{"compound": "Nb_Hf defect in a Mo(110)/monoclinic HfO₂(010)/Mo(110) capacitor (O excess of 5.6 nm⁻²)", "system": "10.5 Å from the electrode's outer plane at interface 2, in the monoclinic HfO2, at a site bonded to 7 O, 9.4×10¹³ per cm²", "method": "r2SCAN", "remark": "one site in one model", "Nb–O bond length, the shortest bond of the Nb atom [angstrom]": 2.000}